Computed values

Within optB88-vdW//r²SCAN+rVV10, the reaction HfI4 → HfI3* + I* at a full inhibitor layer of butanethiol (bound by BuSH → C4H9S* + ½ H2; 6.1 per nm²), less one molecule per cell, on clean W(110) (surface cell area 1.48 nm²) (remark: not checked against measurements; the inhibitors move aside, over an unknown barrier; the reference layer relaxed to a lower form; the top may be a constrained point on the way into the layer) is found to have an ETS relative to the separated reactants of 1.50 eV and a shift of the transition-state energy by the inhibitor, inhibited less uninhibited surface, each at its best site of 5.97 eV.

The reaction Hf(NMe2)4 → Hf(NMe2)3* + NMe2* (Hf(NMe2)4 = tetrakis(dimethylamido)hafnium) at a full inhibitor layer of octylphosphonic acid (bound by OctPO3H2 → PC8H18O3* + ½ H2; 5.7 per nm²), less one molecule per cell, on bare Ru(0001) (1.57 nm² cell) was studied in r²SCAN+rVV10 (remark: not checked against measurements; a surface atom is drawn up, over an unknown barrier; from a constrained structure, not a true saddle; the reference layer relaxed to a lower form), where its ETS relative to the separated reactants equals 8.12 eV, its energy barrier with respect to the adsorbed state equals 8.86 eV and its shift of the transition-state energy by the inhibitor, inhibited less uninhibited surface, each at its best site equals 11.32 eV.

The reaction O-[C3H9Si]* + NiCp2 → O-Ni(C5H5)* + [C3H9Si]C5H5 (NiCp2 = bis(cyclopentadienyl)nickel) at a full inhibitor layer of (dimethylamino)trimethylsilane (bound by SiMe3(NMe2) + H* → SiC3H9* + C2H7N; 0.7 per nm²) on methylated amorphous SiO₂ with 2.8 Si-CH₃/nm² and 1.4 OH/nm² (model of SiOCH) (surface cell area 1.45 nm²) was studied in rev-vdW-DF2//r²SCAN+rVV10 (remark: not checked against measurements; an unconfirmed saddle; its electronic state is in doubt; one patch of a glass that a learned potential made; the slab may have a lower form), where its ETS relative to the separated reactants equals 2.24 eV and its energy barrier with respect to the adsorbed state equals 2.78 eV.

Within rev-vdW-DF2//r²SCAN+rVV10, the reaction Ru(EtCp)2 → C14H17Ru* + H* (by C-H scission, on the surface's metal atoms; Ru(EtCp)2 = bis(ethylcyclopentadienyl)ruthenium) at a full inhibitor layer of p-toluidine (bound by toluidine → C7H8N* + ½ H2; 5.6 per nm²), less one molecule per cell, on pristine TiN(100) (surface cell area 1.78 nm²) (remark: not checked against measurements; from a constrained structure, not a true saddle) is found to have an ETS relative to the separated reactants of 3.70 eV, an energy barrier with respect to the adsorbed state of 4.35 eV and a shift of the transition-state energy by the inhibitor, inhibited less uninhibited surface, each at its best site of 3.22 eV.

The reaction Hf(NMe2)4 → HfC8H24N4(H)* (in which the surface's O-H bond parts, with what it took from the surface in brackets; Hf(NMe2)4 = tetrakis(dimethylamido)hafnium) at a full inhibitor layer of butanoic acid (bound by nPrCOOH + OH* → C4H7O2* + H2O; 5.0 per nm²), less one molecule per cell, on amorphous HfO2 with 6.7 OH per nm² (1.19 nm² cell) was studied in rev-vdW-DF2//r²SCAN+rVV10 (remark: not checked against measurements; one patch of a glass that a learned potential made), where its ETS relative to the separated reactants equals 0.41 eV and its energy barrier with respect to the adsorbed state equals 1.12 eV.

The reaction Hf(NMe2)4 → Hf(NMe2)3* + NMe2* (Hf(NMe2)4 = tetrakis(dimethylamido)hafnium) at a full inhibitor layer of butanethiol (bound by BuSH → C4H9S* + ½ H2; 5.9 per nm²) on bare Cu(100) (1.01 nm² cell) was studied in r²SCAN+rVV10 (remark: not checked against measurements; a surface atom is drawn up, over an unknown barrier; from a constrained structure, not a true saddle; its electronic state is in doubt), where its ETS relative to the separated reactants equals 3.46 eV and its energy barrier with respect to the adsorbed state equals 4.17 eV.

Within optB88-vdW//r²SCAN+rVV10, the reaction Ta(NtBu)(NMe2)3 → Ta(NtBu)(NMe2)2* + NMe2* (Ta(NtBu)(NMe2)3 = (tert-butylimido)tris(dimethylamido)tantalum) at a full inhibitor layer of (dimethylamino)trimethylsilane (bound by SiMe3(NMe2) → SiC5H14N* + ½ H2; 2.0 per nm²), less one molecule per cell, on clean Mo(110) (surface cell area 1.54 nm²) (remark: not checked against measurements) is found to have an ETS relative to the separated reactants of -1.73 eV, an energy barrier with respect to the adsorbed state of 0.75 eV, a shift of the transition-state energy by the inhibitor, inhibited less uninhibited surface, each at its best site of 1.71 eV and a reaction energy from the separated reactants to the adsorbed products of -2.21 eV.